Calculated properties

We ran r2SCAN+D3(BJ) on a two-dimensional structure of In3GaTe2Se2 (Pm) (2 layers thick) (remark: doubtful) and found that its CBM depth below vacuum is 4.42 eV.
When the (010) surface of Hg3SSe2 (Cc) (12.8 Å film) is calculated with HSEsol, the valence band maximum below the vacuum level is 5.87 eV.
We ran HSE06 hybrid DFT on a neutral vacant zinc site in Ti3ZnO (Cmcm) (30-site supercell) and found that its density of states within about 0.4 eV of the Fermi energy is 0.477 states/eV per atom.
When ZrCo2Ni4 (101) (I4/mmm) (d_slab = 11.0 Å) is calculated with HSE06 hybrid DFT, the density of states within about 0.2 eV of the Fermi energy is 0.369 states/eV per atom, the spin polarization near the Fermi level is -20.00 % and the largest atomic spin magnetic moment is 2.307 μB.
We ran GGA-PBEsol on Fe2Pt2Ni3 (C2/m) and found that its lattice parameter a is 8.178 angstrom, its lattice parameter b is 3.618 angstrom, its lattice parameter c is 5.792 angstrom, its density is 13.26 g/cc, its average nearest-neighbor distance is 2.534 angstrom and its β angle of the conventional unit cell is 97.91 °.
When Ni6CoCu2In6 (R-3) is calculated with SOGGA11 (remark: doubtful: it includes the strain energy of another functional's geometry), the mixing energy relative to Ni2CuIn2 and Ni2CoIn2 in the P-3m1 structure is -2.017 meV atom⁻¹.
We ran HSE06 hybrid DFT on double perovskite La2NiTiO6 (010) (d_slab = 5.5 Å) and found that its specific surface energy is 1.06 J/m^2.
We ran BEEF-vdW on the (100) surface of Sr2Ti2Bi2OF2 (I4/mmm) (8.1 Å film) and found that its work function is 2.91 eV.
We ran r2SCAN meta-GGA on a two-dimensional structure of ZnIn2Se4 and found that its lattice parameter a is 4.057 angstrom and its thickness between the outermost atoms is 10.02 angstrom.
We ran r2SCAN meta-GGA on MgCdSn2F12 (I4/mmm) and found that its formation energy per atom is -2.65 eV/atom.
When sulfur incorporated on the tellurium sublattice (site 2 of 7) in MgCd3Hg3Te7 (Cm) (1 out of 21) is calculated with r2SCAN meta-GGA, the lattice parameter a is 7.995 angstrom, the lattice parameter b is 4.615 angstrom, the lattice parameter c is 26.41 angstrom, the average distance from the dopant site to its 4 nearest neighbors is 2.617 angstrom and the volume change per atom is -1.428 %.
When SrCaAg2 (P4/mmm) is calculated with GGA-PBEsol, the Debye characteristic temperature from elastic data is 204.1 K.